Calculated properties

With r2SCAN+rVV10, we obtain for the lithium tin selenide LiSnSe2 in No. 8 a D_calc of 4.55 g/cm^3, an energy relative to competing phases of 34 meV atom⁻¹ and a cohesion energy of 3.42 eV/atom.
With DFT-r2SCAN, we obtain for Mg2Pt in I4/mcm a D_calc of 7.20 g/cm^3, an energy relative to competing phases of -8 meV atom⁻¹, a cohesion energy of 3.77 eV/atom and a N(EF) of 0.23 per eV per atom.
Calculations on Ba3(PSe4)(PO4) in No. 2 with DFT-r2SCAN yield a D_calc of 4.72 g/cm^3, an energy relative to competing phases of -1 meV atom⁻¹ and a cohesion energy of 4.87 eV/atom.
Calculations on the strontium bismuth sulfide Sr2Bi2S5 in No. 62 with r2SCAN+rVV10 yield a D_calc of 5.35 g/cm^3, an energy relative to competing phases of 21 meV atom⁻¹ and a cohesion energy of 4.04 eV/atom.
With DFT-r2SCAN, we obtain for the copper vanadium oxide CuVO3 in No. 204 a D_calc of 5.74 g/cm^3, an energy relative to competing phases of 76 meV atom⁻¹, a cohesion energy of 5.26 eV/atom and a N(EF) of 0.27 per eV per atom.
With r2SCAN+U, we obtain for the iron zirconium tantalum oxide FeZrTaO6 in No. 102 a D_calc of 6.67 g/cm^3 and an energy relative to competing phases of 41 meV atom⁻¹.
With r2SCAN+U, we obtain for Fe2P3O10 in No. 11 a D_calc of 3.47 g/cm^3 and an energy relative to competing phases of 8 meV atom⁻¹.
Calculations on the tungsten molybdenum oxide WMoO4 in No. 14 with r2SCAN+U yield a D_calc of 8.11 g/cm^3, an energy relative to competing phases of 38 meV atom⁻¹ and a N(EF) of 0.08 per eV per atom.
Calculations on the yttrium manganese germanide YMn6Ge6 in No. 191 with DFT-r2SCAN yield a D_calc of 7.49 g/cm^3, an energy relative to competing phases of 36 meV atom⁻¹, a cohesion energy of 3.88 eV/atom and a N(EF) of 0.26 per eV per atom.
With DFT-r2SCAN, we obtain for the calcium zinc germanide CaZnGe in No. 187 a D_calc of 4.53 g/cm^3, an energy relative to competing phases of 19 meV atom⁻¹, a cohesion energy of 3.09 eV/atom and a N(EF) of 0.26 per eV per atom.
Calculations on cubic Y2O3 in Ia-3 with DFT-r2SCAN yield a D_calc of 5.02 g/cm^3, an energy relative to competing phases of -550 meV atom⁻¹ and a cohesion energy of 7.22 eV/atom. When Y2O3 (Ia-3) is measured, the density is 5.01 g/cm³ (298 K) and the cohesive energy is 7.27 eV per atom (cubic, atomization enthalpy at 298 K, thermochemical cycle).
Calculations on Ge3As2P in No. 12 with r2SCAN+rVV10 yield a D_calc of 4.83 g/cm^3, an energy relative to competing phases of 1 meV atom⁻¹ and a cohesion energy of 3.68 eV/atom.